Calculated properties

transition-state theory on HSE06-D3(BJ)//r2SCAN+rVV10 with a ωB97M-V cluster correction gives the reaction O-H* + WF6 → O-WF5* + HF (first ligand exchange) on α-cristobalite SiO2(101) with 2.4 –OSiMe3 and 2.4 OH per square nanometre (simulation cell of area 1.63 nm²) (remark: r2SCAN+rVV10 missed its lab check on barriers) a log_10 r for barrier crossing from the gas phase (r in s⁻¹ per unoccupied site, p = 1 Torr, T = 100 °C) of -9.6, a log_10 r for barrier crossing from the gas phase (r in s⁻¹ per unoccupied site, p = 1 Torr, T = 200 °C) of -7.5, a log_10 r for barrier crossing from the gas phase (r in s⁻¹ per unoccupied site, p = 1 Torr, T = 300 °C) of -6.1, a log_10 r for barrier crossing from the gas phase (r in s⁻¹ per unoccupied site, p = 1 Torr, T = 400 °C) of -5.1, a log10 k for the surface reaction of the adsorbed reactant (k in s⁻¹, 100 °C) of -2.6 and a log10 k for the surface reaction of the adsorbed reactant (k in s⁻¹, 200 °C) of 0.3.